Simulation summary

## amorphous hydrogenated carbon (a-C:H) containing 36 at.% hydrogen (C₉₆H₅₄ model), reaction C=C + HF → C(F)-CH of one molecule with one C=C bond, at one 1.32 Å bond picked as typical, with the attacked C bonded to 3 C, and the double bond's other C to 3 C at angles of 116° and 126° to the bond, at the transition state
r2SCAN+rVV10 results
remark: the glass is a bond-switching model
Bader charge on C at the site of attack: 0.02 e
Bader charge of the double bond's other C: -0.05 e
Bader charge of the fluorine from the molecule: -0.71 e
q_Bader(transferred H): 0.32 e